First-principles data

compound & functional & remark & DC dielectric constant \\
\hline
amorphous Al2O3–Y2O3 (61 mol% Al2O3, 39 mol% Y2O3) & r²SCAN & a learned potential made the glass & 13.292 \\
amorphous Si0.66B0.21Ca0.13O1.37N0.26 & r²SCAN & a learned potential made the glass & 5.581 \\